Calculated properties

0.25 ML O(hcp)/Ru(0001)-(2×2), C atom (bonded to 3 H and N; 1.5 Å above the adsorbate-free surface's top heavy atom) of intact adsorbed Sn(NMe2)4, coverage 0.99 per nm²
functional: r2SCAN ΔSCF on r2SCAN+rVV10 geometries
remark: not checked against measurements; at best metastable, as a reacted form is lower; a bond of the surface opens
vacuum-referenced C 1s binding-energy shift (using the adsorbate-free surface work function) relative to C bonded to 3 H and N in gaseous Sn(NMe2)4: -1.08 eV
initial-state term of the C 1s BE shift against C bonded to 3 H and N in tetrakis(dimethylamido)tin(IV) vapour, after addition of the work function of the surface without the adsorbate: 1.46 eV
final-state (screening) part of the C 1s shift (relative to C bonded to 3 H and N in gaseous Sn(NMe2)4, after adding the adsorbate-free surface's work function): -2.54 eV

the reaction IrHCl2* → IrCl2* + H* on Ir(111)
functional: rev-vdW-DF2
remark: this method missed its lab check
barrier height from the adsorbed reactant to the transition state: 0.37 eV